First-principles data

YZnPO (112̄0) in R3̄m, no. 166, t_film = 3.8 Å | DFT (PBE) | E_vac − E_CBM 2.59 eV